Computed values

formula & system & theory & remark & NQCC C_Q for Ga-71 [MHz] \\
\hline
amorphous gallium zinc oxide with an atomic Ga:Zn ratio of 2:1 & Ga atom (bonded to 4 O; 3.72 Å from the defect) at an O vacancy (charge 0; the missing O was bonded to 3 Ga; nearest metals Ga at 1.4 Å, Ga at 1.5 Å, Ga at 2.8 Å, Ga at 3.4 Å and Ga at 3.6 Å) & LAK on r2SCAN geometries & such values missed their lab check; a learned potential made the glass; includes a lasting rearrangement of the glass & 14.3 \\